Computed values

According to r²SCAN+rVV10, tetragonal AsINa4 [P4/mmm, tetragonal] has a theoretical density of 2.67 g/cm3, a decomposition energy (negative if stable) of 36 meV per atom and a cohesive energy (E_coh) of 2.33 eV/atom.

According to HSE06 hybrid DFT, Ta3TeI7 [P3m1] has a calculated smallest direct gap of 1.14 eV.